First-principles data

The reaction O-H* + WF6 → O-WF5* + HF on methylated amorphous SiO$_2$ as a model for SiOCH, with 2.8 Si–CH$_3$ nm⁻² and 1.4 OH nm⁻² (surface cell area 1.45 nm²) was studied in HSE06-D3(BJ)//r2SCAN+rVV10 (remark: r2SCAN+rVV10 missed its lab check on barriers; one patch of a glass that a learned potential made; the slab may have a lower form), where its activation barrier (from the adsorbed state) equals 1.00 eV and its transition-state energy (relative to the separated reactants) equals 0.43 eV. Within RPBE//r2SCAN+rVV10, the reaction Cl* + H* → HCl(g) (recombinative desorption) with one atom from each of two neighbouring top atoms that aren't dimerised (SiH-Cl and SiH-H) on otherwise hydrogen-terminated Ge(001) 2x1 surface whose outermost substrate layer is Si (2.56 nm² supercell) (remark: r2SCAN+rVV10 missed its lab check on barriers; a lower path may exist) is found to have an activation barrier of 2.02 eV and a reverse barrier (from the adsorbed products) of 1.39 eV.